r2SCAN+rVV10 gives Ba6RhN2Br3 [C2/m] a density-of-states mass of conduction electrons of 3.7 mₑ, a Nc at 300 K of 1.8e+20 cm⁻³, an energy separation to the next conduction band of 0.24 eV, a hole mass of 2.5 mₑ, a density-of-states mass md* for holes of 4.2 mₑ and an effective valence band density of states (300 K) of 2.2e+20 cm⁻³.